Crystal, System, Method, Remark, Stable charge with the Fermi level at the VBM of In0.5Ga0.5As [e], Stable charge with the Fermi level at the CBM of In0.5Ga0.5As [e]
interstitial H near the interface of Al2O3 on cation-terminated In0.5Ga0.5As(001), "4.3 Å into the In0.5Ga0.5As from interface 1, the upper cation-terminated (001) face of In0.5Ga0.5As against Al2O3, bonded to 1 As at charge +1, bonded to 1 Ga at charge -1", TASK, one site in one model; shallow levels aren't counted; its depth differs with its charge, 1, -1